PBEsol run on diffusion of the pair of substitutional W and a vacancy on Ni sites along the (110) twin boundary in MnP-type NiSi (remark: not checked against measurements) finished: defect formation energy at the boundary minus that of the same defect in bulk NiSi = -0.93 eV